{"compound": "MgCd₂ZnTe₄", "space_group": "Pmm2, orthorhombic", "method": "PBEsol", "me* [mₑ]": 0.09}